Computed values

rev-vdW-DF2 run on CH₄ on Rh(211) finished: longest C–H bond in the adsorbed species = 1.12 angstrom